First-principles data

Sr2V0.733Rh0.267O4 (I4/mmm, no. 139), random mixed crystal by r²SCAN+U => mean atomic volume 13 Å3/atom